SiHCl2* → SiCl2* + H* on C49 TiSi2(021) (Si-terminated, a < c < b setting); harmonic transition-state theory on optB88-vdW//rev-vdW-DF2 (remark: the same calculation in rev-vdW-DF2 missed its lab check on barriers); log10 of the forward rate constant in s⁻¹ at 200 °C 8.5; log10 of the forward rate constant in s⁻¹ at 300 °C 9.3; log10 of the forward rate constant in s⁻¹ at 400 °C 9.9; common logarithm of the rate constant of the back reaction in s⁻¹ per site, at 300 °C and unit coverages 7.4
electron-impact dissociative attachment of AlHI2 gas forming AlHI and I⁻; PBE0-D3(BJ)//ωB97X-D3(BJ) (remark: not checked against measurements); 0 K thermochemical limit for the reaction 0.45 eV
Pca21-phase HfO2 with aluminum on 6.25% of its cation sites, 1.56% of its O sites vacant to compensate and a further 1.56% vacant without compensation, zero stress, single Hf30Al2O62 SQS cell, homogeneous polarization switching with polar and spacer layers interchanged; r2SCAN+rVV10 (remark: this method missed its lab check; real films switch at far lower fields); Ec (intrinsic, max. path slope, forward) 13.9 MV/cm; Ec,int from the path's maximum slope, backward direction 8.0 MV/cm
FeSi-type ruthenium monosilicide [P2_13, #198], P_Si defect; DFT-HSE06 (remark: a further charge may be stable; this method missed its lab check); highest stable charge q 1 e; lowest stable charge state 0.00 e